Formula & Space group & Case & Method & Remark & Theoretical biaxial strength at the first true-stress peak [GPa] & Engineering strain at the ideal biaxial strength [%] \\
\hline
BAs & F-43m & in biaxial tension in (111), equal strains in the plane, free along its normal & RPBE & not checked against measurements & 24.2 & 18 \\
InAs & No. 216 & (100) equi-biaxial tensile straining with free Poisson relaxation perpendicular to the plane & PBEsol & not checked against measurements & 6.58 & 15.5 \\